{"compound": "gas-phase proton-transfer reaction Rh(NH2)2Cl + NH3 → Rh(NH2)3 + HCl", "method": "PBE0-D3(BJ)//ωB97X-D3(BJ)", "remark": "the same calculation in ωB97M-V missed its lab check on activation energies; DFT didn't confirm the whole path; the saddle lies below the separated products; part of the path wasn't followed, so the barrier may be higher", "singlet TS enthalpy at 298 K with respect to the isolated reactants [kJ/mol]": 35.6}